First-principles data

a search for surface states (r2SCAN+rVV10) predicts that Nd3AsSe3 (space group I4132, #214) (remark: 4f levels left out) has a calculated intrusion of empty surface bands into the bulk gap of 0.00 eV, a calculated in-gap extent of occupied surface states above the bulk VBM of 0.09 eV and a calculated energy range of the band gap covered by surface states of 0.09 eV. DFT (r2SCAN) gives gamma-Co2Zn11(100) a surface energy of 1.4 J/m2. DFT (r2SCAN) gives the (100) surface of Ca8As2S5 (space group I4/mmm) a surface energy of 0.9 J/m2. DFT (r2SCAN) predicts that Pb2WO5 (space group C2/m, #12) has a G of 16 GPa and a Young's modulus E of 42 GPa. DFT (r2SCAN) gives SrAl2ThO6 (space group Cmcm, #63) a volume of 11 Å^3/atom. hybrid DFT (HSE06) gives Ge3N4 (space group P31c, #159) a calculated bandgap of 3.8 eV. DFT (r2SCAN) predicts that the H(i) defect in MgFeRh2 (space group Fm-3m, #225) has a binding energy of an extra hydrogen atom to the host lattice of 0.12 eV, a relaxation volume of one H interstitial of 3.8 Å3, a change in total cell magnetisation on addition of one hydrogen atom of 0.17 μ_B and a loss of net moment upon insertion of a single hydrogen atom of -0.17 μ_B. DFT (r2SCAN) gives RbHf2Zr2N5 (space group P63/mmc, #194) a formation energy from the elements of -1.7 eV/atom. DFT (r2SCAN) predicts that Ti3Mo2Au3C4 (space group P-3m1, #164) has a bulk modulus B_0 of 212 GPa. DFT (r2SCAN) predicts that a neutral Fe vacancy in MnFe3 (space group P4/mmm) (Fe-rich) has a defect formation energy of 1.6 eV. DFT (r2SCAN) gives the (100) surface of Ca2LaGeS4Cl3 (space group Cmc21) a surface energy of 0.3 J/m2. DFT (r2SCAN) gives Li15MnO8 (space group Pmm2, #25) a maximum magnetic moment on an individual atom of 1.68 μ_B and a saturation magnetic polarisation J_s of 0.10 T. DFT (r2SCAN) predicts that Ta3Tl2C2 (space group P63/mmc, #194) has a mass density of 14.49 g/cm³, a crystal binding energy relative to isolated atoms of 6.50 eV/atom and a Fermi-level density of states of 0.341 per eV per atom. DFT (r2SCAN) gives MgZnO2 (space group Fd-3m) a G of 92 GPa and a Young's modulus E of 236 GPa. DFT (LDA) gives MoIrPt7 (space group Fmm2, #42) a G of 113 GPa and a Young's modulus E of 302 GPa. r2SCAN, against HSE06's band edges gives the Na(i) defect in CaAl2O4 (space group P21/m, #11) a depth of the donor charge transition level from the CBM of 0.67 eV and an energy separation between the deepest defect level and the nearest band edge of 0.67 eV. hybrid DFT (HSE06) predicts that Li2GeSe3 (space group Cc) has a calculated bandgap of 2.3 eV. r2SCAN+rVV10 gives chalcopyrite BeSnAs2 (space group I-42d, #122) a volume of 22 Å^3/atom. DFT (r2SCAN) predicts that MgNi4Sn (space group F-43m, #216) has a G of 50 GPa and a Young's modulus E of 136 GPa. DFT (r2SCAN) gives LiZn2BO4 (space group I-4, #82) a calculated minimum direct band gap of 3.54 eV. RPBE predicts that the (100) surface of La3GaO (space group Pm-3m) has a nitrogen adsorption energy calculated with the RPBE functional of -1.73 eV. DFT (r2SCAN) predicts that Cs2CuBi(310) (space group Cmcm, #63) has a surface energy of 0.2 J/m2. DFT (r2SCAN) gives BaZn3Al2 (space group Cmcm, #63) a bulk modulus B_0 of 56 GPa. r2SCAN+rVV10 predicts that Nb6I13F (space group Cc) has a magnetic moment per atom of 0.0 μB/atom.